Computed values

Formula  Space group  System  Method  Remark  Result
gamma-anhydrous sodium tetraborate  -  -  r2SCAN meta-GGA  -  first-neighbor distance r(B–O) 1.34 angstrom; first-neighbor distance r(Na–O) 2.26 angstrom
Mn<sub>2</sub>Si(P<sub>2</sub>O<sub>7</sub>)<sub>2</sub>  C2/c, #15  (001) facet, top layer O, then O and P  r²SCAN+U  -  m<sub>loc</sub> of the uppermost Mn sites 4.14 μ_B
In<sub>2</sub>GeSe  I-42d, #122  vacant In site  r²SCAN+rVV10 with HSE06 band edges  further charges may be stable  transition level ε(+1/−1) measured from the VBM 0.37 eV; transition level ε(+1/−1) measured down from the CBM 0.12 eV
ZnGaAlO<sub>4</sub>  Imma, #74  substitutional Li on the Zn site, defect formation energy minimized over growth conditions  r²SCAN with HSE06 band edges  further charges may be stable  defect formation energy with E<sub>F</sub> halfway between the VBM and CBM 0.58 eV